Calculations on molybdenum chromium aluminum carbide (MoCr3Al2C2) in P3m1 (-0.5% isotropic strain within the (10-10) plane) with PET-OMat-S (machine-learned potential) yield a strain-induced change in total energy of 0.686 meV per atom and an average in-plane stress (tensile positive) of -1.893 GPa.
Calculations on CrMnSb2O8 in Cmmm (+2.25% shear strain between [010] and [100]) with PET-OMat-S (machine-learned potential) yield a strain-induced change in total energy of 0.598 meV per atom and a shear stress component of 0.817 GPa.
Calculations on silicon diselenide in P-3m1 (-3% strain along [11-20], no Poisson relaxation) with rev-vdW-DF2 yield a strain-induced change in total energy of 10.53 meV per atom and a uniaxial stress (tension positive) of -5.302 GPa.
Calculations on α-PbO2-type germania (-3% isotropic strain within the (010) plane) with LDA yield a strain-induced change in total energy of 23.81 meV per atom and an average in-plane stress (tensile positive) of -14.02 GPa.
Calculations on indium(III) antimonide in Cmcm (+3% shear deformation between [010] and [100]) with PBEsol (remark: doubtful) yield a strain-induced change in total energy of 2.280 meV per atom.
Calculations on ordered Ta2.75Nb0.25Cr in Pm-3m (uniaxial strain ε = -1% along [111]) with PET-OMat-S (machine-learned potential) yield a strain-induced change in total energy of 0.341 meV per atom and a uniaxial stress (tension positive) of -0.703 GPa.
Calculations on Sc2CF2 in R-3m (+1.5% shear deformation between [11-20] and [0001]) with rev-vdW-DF2 yield a strain-induced change in total energy of 0.100 meV per atom and a shear stress component of 0.140 GPa.
With vdW-DF3-opt1, we obtain for Cd5Se4Te in R3m (+1% biaxial strain in the (11-20) plane) a strain-induced change in total energy of 1.194 meV per atom and an average in-plane stress (tensile positive) of 0.677 GPa.
With EAM (force field), we obtain for Ta7Pt6 intermetallic in R-3m (uniaxial strain ε = -0.5% along [11-20]) a strain-induced change in total energy of 0.192 meV per atom and a uniaxial stress (tension positive) of -0.700 GPa.
Calculations on platinum palladium germanide (PtPdGe2) in Pmn2_1 (+1.5% biaxial (001) strain at constant perpendicular cell length) with PET-OMat-S (machine-learned potential) yield a strain-induced change in total energy of 6.950 meV per atom and an average in-plane stress (tensile positive) of 4.206 GPa.
Calculations on gold silver chloride (AuAgCl6) in P312 (+0.75% isotropic strain within the (0001) plane) with r2SCAN yield a strain-induced change in total energy of 0.230 meV per atom and an average in-plane stress (tensile positive) of 0.356 GPa.
With LDA, we obtain for In3PAsSb in Pm (-1% isotropic strain within the (001) plane) a strain-induced change in total energy of 2.144 meV per atom and an average in-plane stress (tensile positive) of -1.217 GPa.
With PBEsol, we obtain for CrPt7 in I4/mmm (+3% uniaxial strain along [001]) (remark: doubtful) a strain-induced change in total energy of 9.205 meV per atom.
Calculations on In3Al2P2N2As in Pm (+3% strain along [001], no Poisson relaxation) with SG4 yield a strain-induced change in total energy of 8.252 meV per atom and a uniaxial stress (tension positive) of 4.585 GPa.
With PBEsol, we obtain for magnesium copper zinc selenide (MgCuZn2Se4) in I-42m (uniaxial strain ε = -2% along [100]) a strain-induced change in total energy of 0.631 meV per atom and a uniaxial stress (tension positive) of -0.370 GPa.
With r2SCAN, we obtain for Li2MgSiS4 in I-4 (+2% biaxial (001) strain at constant perpendicular cell length) (remark: doubtful: two programs disagree under PBEsol) a strain-induced change in total energy of 4.351 meV per atom.
Calculations on cubic calcium metasilicate perovskite in Pm-3m (-0.75% isotropic strain within the (001) plane) with rigid-ion Morse (force field) yield a strain-induced change in total energy of 0.824 meV per atom and an average in-plane stress (tensile positive) of -1.843 GPa.
With PET-MAD-S 1.6 (machine-learned potential), we obtain for lead molybdenum oxide (Pb3MoO6) in C2/m (-1% isotropic strain within the (001) plane) a strain-induced change in total energy of 1.209 meV per atom and an average in-plane stress (tensile positive) of -1.297 GPa.
Calculations on lithium lutetium chloride (LiLuCl4) in I4_1/a (-1.2% isotropic strain within the (100) plane) with r2SCAN yield a strain-induced change in total energy of 2.247 meV per atom and an average in-plane stress (tensile positive) of -0.793 GPa.
Calculations on copper silver aluminum telluride (CuAgAl2Te4) in P1 (+3% biaxial (001) strain at constant perpendicular cell length) with r2SCAN yield a strain-induced change in total energy of 17.06 meV per atom and an average in-plane stress (tensile positive) of 2.940 GPa.
Calculations on AgCuCoSn intermetallic in Pmmm (+1.5% shear deformation between [010] and [100]) with PET-OMAD-S (machine-learned potential) yield a strain-induced change in total energy of 0.849 meV per atom and a shear stress component of 1.250 GPa.
Calculations on UBC in Cmcm (+2.4% biaxial strain in the (001) plane) with PET-OMat-S (machine-learned potential) yield a strain-induced change in total energy of 16.52 meV per atom and an average in-plane stress (tensile positive) of 9.181 GPa.
Calculations on ScBi3Sb2Te9 in P3m1 (uniaxial strain ε = +0.5% along [11-20]) with r²SCAN+D3(BJ) yield a strain-induced change in total energy of 0.137 meV per atom and a uniaxial stress (tension positive) of 0.275 GPa.
Calculations on hexaindium heptasulfide in P2_1/m (+1.5% isotropic strain within the (001) plane) with MACE-MPA-0 (machine-learned potential) yield a strain-induced change in total energy of 2.367 meV per atom and an average in-plane stress (tensile positive) of 1.027 GPa.
With MACE-MPA-0 (machine-learned potential), we obtain for cobalt platinum nickel silicide (CoPtNi2Si4) in I4mm (+1.2% isotropic strain within the (001) plane) a strain-induced change in total energy of 2.128 meV per atom and an average in-plane stress (tensile positive) of 2.200 GPa.
Calculations on monoclinic strontium aluminate (-1.5% biaxial (100) strain at constant perpendicular cell length) with r2SCAN yield a strain-induced change in total energy of 4.110 meV per atom and an average in-plane stress (tensile positive) of -2.911 GPa.
Calculations on Li2PtH6 in Fm-3m (-1% uniaxial strain along [110]) with MACE-MPA-0+D3(BJ) (machine-learned potential) yield a strain-induced change in total energy of 0.165 meV per atom and a uniaxial stress (tension positive) of -0.667 GPa.
Calculations on zirconium aluminum nitride (Zr3AlN) in Cmcm (uniaxial strain ε = +1.5% along [001]) with MACE-MPA-0 (machine-learned potential) yield a strain-induced change in total energy of 2.277 meV per atom and a uniaxial stress (tension positive) of 2.786 GPa.
Calculations on TiRuNi3Al3 in Amm2 (+1.6% uniaxial strain along [100]) with SevenNet-l3i5 (machine-learned potential) yield a strain-induced change in total energy of 1.205 meV per atom and a uniaxial stress (tension positive) of 1.966 GPa.
With PBEsol, we obtain for NbW2Mo4 in C2/m (+0.8% uniaxial strain along [001]) (remark: doubtful) a strain-induced change in total energy of 0.883 meV per atom.
With PET-OMAD-S (machine-learned potential), we obtain for lonsdaleite germanium (+3% isotropic strain within the (11-20) plane) a strain-induced change in total energy of 16.45 meV per atom and an average in-plane stress (tensile positive) of 3.750 GPa.
With PET-OMat-S (machine-learned potential), we obtain for CeRu2CP in Cmcm (+1.5% isotropic strain within the (001) plane) a strain-induced change in total energy of 6.535 meV per atom and an average in-plane stress (tensile positive) of 4.540 GPa.